Simulation summary

one-shot HSE06 on r2SCAN+rVV10 orbitals and geometries run on t-HfO2 (112) slab in vacuum (P42/nmc, 8 cation layers), O exchanged for NH on both surfaces at 1 per 36 Å² each, indexed to lattice parameters 3.6, 3.6 and 5.2 Å (remark: not checked against measurements; it may have no barrier to the lower form; sensitive to the arrangement of H; only metastable; the k-mesh can miss a band edge) finished: electron affinity (mean of both faces) = 1.18 eV, theoretical band gap (counting any surface states) = 5.40 eV